With HSE06 ΔSCF on r2SCAN+rVV10 geometries, we obtain for an F atom (bonded to B) of intact adsorbed BF3 on fluorinated monoclinic HfO2(001), with 7.6 bridging F per nm² (coverage 0.95 per nm²) (remark: not checked against measurements; one of several forms of this termination; the surface is metastable, as it has a lower form) a F 1s XPS chemical shift referenced to the F atom bonded to B in the free BF3 molecule of -2.84 eV.